Computed values

Crystal & Space group & Functional & net magnetic moment μ [μB per atom] \\
\hline
LiMn(SO$_4$)F & P$\bar{1}$ & r2SCAN & 0.00 \\